Crystal & Symmetry & Case & Method & Formation energy E_f [eV] \\
\hline
ScAlN2 & P4/mmm & neutral N vacancy (next to 4 Al and 2 Sc), 32-atom cell, from the pure elements & MACE-MPA-0+D3(BJ) (machine-learned potential) & 2.2 \\